Simulation summary

Crystal & Symmetry & Method & Theoretical E$_g$ [eV] \\
\hline
Ta$_3$IrNi$_3$Si$_5$ & R3m, #160 & r2SCAN & 0.00 \\